First-principles data

LAK predicts that the half-Heusler ZrPdGe(110) surface (film 10.8 angstroms in thickness) has a conduction band minimum below the vacuum level of 3.9 eV.